CaGeO3 in C2/c by r²SCAN => mean Ca Bader volume 12.2 Å3, mean Ge Bader volume 8.7 Å3, mean O Bader volume 16.5 Å3
zeta-Mn2N in Pbcn by HSE => calculated bandgap 0.00 eV
ordered Na₀.₆₂₅Li₀.₃₇₅Br in R-3m, rhombohedral by r²SCAN => conduction-band effective mass 0.35 m_e
rock-salt ScSb in Fm-3m by r²SCAN+rVV10 => real permittivity ε′ at 633 nm 7.9, absorptive part ε_2 of the complex permittivity for 633 nm light 16
SrRuGe in P4/nmm by r²SCAN+rVV10 (remark: metallic, and in good metals electrons carry most of the heat) => ratio of bulk to shear moduli (K/G) 1.47, longitudinal wave speed c_L 3.98 km/s, transverse sound velocity 2.38 km/s, mean sound speed 2.63 km/s, characteristic Debye temperature Θ 276 K, κ_min 0.60 W/(m K)
Ba2CaLaSe4 in P2/m by r²SCAN+rVV10 => first-neighbor distance r(Ca–Se) 3.02 Å, first-neighbor distance r(La–Se) 3.04 Å, first-neighbor distance r(Ba–Se) 3.24 Å
AuSeTe in P2/c, monoclinic by r²SCAN+rVV10 => ħω_p 1.57 eV, rms band velocity at the Fermi level 3.45 ×10⁵ m/s, product of electrical resistivity ρ and carrier mean free path λ 78.7 ×10⁻¹⁶ Ω m², smallest principal plasma frequency 1.34 eV, maximum Drude plasma frequency 1.89 eV, ρ × λ (best axis) 58.4 ×10⁻¹⁶ Ω m²
BaAu6Zn12 in R-3m by r²SCAN => reflectivity at 450 nm 67 %, reflectivity at 550 nm 68 %, reflectivity at 633 nm 68 %, reflectivity at 650 nm 68 %
La2IrAg in Pnma by r²SCAN => E_form -0.56 eV/atom
Mg2Zn2Sn in Cmmm by r²SCAN => volume 19.3 A^3/atom
Ba₂GeN₂ in Cmce, orthorhombic by r²SCAN => reflectivity at 450 nm 26 %, reflectivity at 550 nm 24 %, reflectivity at 633 nm 22 %, reflectivity at 650 nm 22 %
NbRu₄Ti₃ in Pmmm, orthorhombic by r²SCAN => average Bader charge of Ti 1.45 e, average Bader charge of Nb 1.16 e, average Bader charge of Ru -1.38 e